- zinc tin trioxide (R32, no. 155): PBE+D3(BJ) C13 92.92 GPa, C33 225.9 GPa, C44 49.17 GPa, ν_H 0.342, isotropic aggregate V_P 5.832 km/s, transverse wave speed c_T in a polycrystalline solid 2.855 km/s
- niobium monoarsenide (P63/mmc, no. 194): GGA-PBE C13 131.6 GPa, C33 313.7 GPa, C44 179.0 GPa, ν_H 0.255, isotropic aggregate V_P 5.942 km/s, transverse wave speed c_T in a polycrystalline solid 3.407 km/s
- La2Si3N4O3 (P-421m, no. 113): GGA-PBE C13 85.90 GPa, C33 234.5 GPa, C44 70.65 GPa, ν_H 0.269, isotropic aggregate V_P 7.253 km/s, transverse wave speed c_T in a polycrystalline solid 4.077 km/s
- dihafnium silicide (R-3m, no. 166): GGA-PBE C13 92.20 GPa, C33 155.2 GPa, C44 86.57 GPa
- TiTaC2 (P4/mmm, no. 123): GGA-PBEsol C13 113.9 GPa, C33 704.9 GPa, C44 199.1 GPa, ν_H 0.202, isotropic aggregate V_P 7.844 km/s, transverse wave speed c_T in a polycrystalline solid 4.796 km/s
- InAl2As3 (P3m1): GGA-PBEsol C13 35.97 GPa, C33 128.1 GPa, C44 29.99 GPa, ν_H 0.278, calculated Vickers hardness (empirical relation) 5.185 GPa, isotropic aggregate V_P 5.024 km/s
- Al2SbAs (P-4m2, no. 115): DFT-LDA C13 48.34 GPa, C33 95.58 GPa, C44 45.10 GPa, ν_H 0.269, calculated Vickers hardness (empirical relation) 5.305 GPa, isotropic aggregate V_P 5.231 km/s
- YScAl2N4 (R-3m, no. 166): GGA-PBEsol C13 96.70 GPa, C33 465.0 GPa, C44 123.6 GPa, ν_H 0.250, isotropic aggregate V_P 8.936 km/s, transverse wave speed c_T in a polycrystalline solid 5.159 km/s